First-principles data

| Compound | Symmetry | Theory | Remark | Result |
|---|---|---|---|---|
| SrCuGe (strontium copper germanide) | P63/mmc, hexagonal | DFT (r2SCAN) | - | N(E) within ~0.2 eV of EF 0.732 states/eV per atom; ħω_p (directional average) 4.730 eV; bare in-plane plasma frequency ωp,ab 5.742 eV; unscreened plasma frequency along c 1.083 eV; ρ × λ (directional average) 14.51 10⁻¹⁶ Ω m²; ρ0λ within the basal plane 10.14 10⁻¹⁶ Ω m² |
| CaC2-type yttrium dicarbide | - | DFT (LDA) | - | N(E) within ~0.2 eV of EF 0.250 states/eV per atom; mean carrier speed at the Fermi energy 9.612 10⁵ m/s |
| PdGa5 | P-62m | DFT (LDA) | doubtful | N(E) within ~0.2 eV of EF 0.338 states/eV per atom |
| ScHfIrRh intermetallic | F-43m, cubic | mBEEF | - | N(E) within ~0.2 eV of EF 0.602 states/eV per atom; mean carrier speed at the Fermi energy 5.278 10⁵ m/s |